First-principles data

Compound	Space group	System	Method	Remark	Result
LiCsH₄SO₅	Cm	(001) biaxial strain, ε = -3%	PET-OMat-S+D3(BJ) (machine-learned potential)	-	energy relative to the unstrained cell 3.693 meV/atom; mean in-plane stress, positive in tension -1.623 GPa
EuTa2O6	P4/mmm	-2.4% biaxial strain in the (001) plane, other dimensions held	PET-OMat-S (machine-learned potential)	-	energy relative to the unstrained cell 25.80 meV/atom; mean in-plane stress, positive in tension -13.00 GPa
hexagonal MnCoGe	P63/mmc	+2.4% biaxial strain in the (0001) plane	SevenNet-l3i5 (machine-learned potential)	-	energy relative to the unstrained cell 14.25 meV/atom; mean in-plane stress, positive in tension 7.128 GPa
Ga₂InN₃	R3	(0001) biaxial strain, ε = -2.4%	SevenNet-0 (machine-learned potential)	-	energy relative to the unstrained cell 15.28 meV/atom; mean in-plane stress, positive in tension -8.106 GPa
CdTe	P6422	-2% uniaxial strain along [0001]	PBEsol	-	energy relative to the unstrained cell 1.512 meV/atom; uniaxial stress, positive in tension -0.626 GPa
ordered Ge₀.₉Si₀.₁	R3m	+1% [112̄0] uniaxial strain	Tersoff (force field)	-	energy relative to the unstrained cell 0.971 meV/atom; uniaxial stress, positive in tension 1.413 GPa
Sn2PO4Cl	Ama2	+0.8% biaxial strain in the (001) plane	PET-OMAD-S (machine-learned potential)	-	energy relative to the unstrained cell 0.561 meV/atom; mean in-plane stress, positive in tension 0.649 GPa
PbSi3C4	P3m1	+0.75% uniaxial strain along [11-20]	PBE	-	energy relative to the unstrained cell 0.712 meV/atom; uniaxial stress, positive in tension 2.458 GPa
HfSTe	-	two-dimensional (2D) nanosheet, isotropic in-plane strain of -1%	MACE-MPA-0 (machine-learned potential)	-	energy relative to the unstrained cell 1.655 meV/atom; mean in-plane stress, positive in tension -0.639 N/m
ordered Hf₁.₅Ti₀.₅AlC	P3̄m1	+1.5% biaxial strain in (0001), no Poisson relaxation	r2SCAN	doubtful	energy relative to the unstrained cell 8.154 meV/atom
ordered Cd₀.₅Hg₀.₅Se	P3m1	(112̄0) biaxial strain, ε = -4.5%	Stillinger-Weber (force field)	-	energy relative to the unstrained cell 33.81 meV/atom; mean in-plane stress, positive in tension -4.369 GPa
Sn₃N₄	P31c	+1.2% [11̄00] uniaxial strain	SevenNet-l3i5 (machine-learned potential)	-	energy relative to the unstrained cell 0.911 meV/atom; uniaxial stress, positive in tension 1.403 GPa
ordered In₀.₅Ga₀.₅Se	-	two-dimensional (2D) nanosheet, isotropic in-plane strain of +1.5%	r2SCAN	-	energy relative to the unstrained cell 4.156 meV/atom; mean in-plane stress, positive in tension 1.259 N/m
InS	-	two-dimensional (2D) nanosheet, in-plane uniaxial ε = +1.5%, ⊥ shortest lattice translation, other dimensions kept constant	PET-OMAD-S (machine-learned potential)	-	energy relative to the unstrained cell 1.246 meV/atom; uniaxial stress, positive in tension 0.821 N/m
ordered Hf₀.₅Zr₀.₅GeO₄	P422	+2.4% biaxial strain in (001), no Poisson relaxation	PET-OMAD-S (machine-learned potential)	-	energy relative to the unstrained cell 18.03 meV/atom; mean in-plane stress, positive in tension 11.30 GPa
Ti₃GeO₈	P3m1	(112̄0) biaxial strain, ε = +1%	MACE-MPA-0 (machine-learned potential)	-	energy relative to the unstrained cell 1.022 meV/atom; mean in-plane stress, positive in tension 0.699 GPa
ScLaB₂O₆	R3̄	+1.5% [112̄0] uniaxial strain, lateral dimensions fixed	MACE-MPA-0 (machine-learned potential)	-	energy relative to the unstrained cell 1.969 meV/atom; uniaxial stress, positive in tension 3.486 GPa
NiCo₂Si₆	I4/mmm	(100) biaxial strain, ε = +1%	GFN1-xTB (tight binding)	-	energy relative to the unstrained cell 1.350 meV/atom; mean in-plane stress, positive in tension 1.535 GPa
10H-ZnS	P6₃mc	(0001) biaxial strain, ε = +1.6%	MACE-MPA-0 (machine-learned potential)	-	energy relative to the unstrained cell 4.664 meV/atom; mean in-plane stress, positive in tension 2.245 GPa
B2 AuLu	-	(001) biaxial strain, ε = +1%	PBEsol	doubtful	energy relative to the unstrained cell -0.934 meV/atom
CuZn2GaSe4	R3m	+1% biaxial strain in the (0001) plane	MACE-MPA-0 (machine-learned potential)	-	energy relative to the unstrained cell 1.469 meV/atom; mean in-plane stress, positive in tension 0.977 GPa
orthorhombic TiCaO₃	-	(001) biaxial strain, ε = +2%	r2SCAN	-	energy relative to the unstrained cell 9.131 meV/atom; mean in-plane stress, positive in tension 6.628 GPa
ordered Hf₀.₇₅Zr₀.₂₅O₂	P1	[010], [001] shear strain component = +3%	PBEsol	-	energy relative to the unstrained cell 3.209 meV/atom; shear stress 2.996 GPa
Bi₂Te₃	-	two-dimensional (2D) nanosheet, +1% uniaxial strain along the shortest lattice vector	PBEsol	-	energy relative to the unstrained cell 0.495 meV/atom; uniaxial stress, positive in tension 0.501 N/m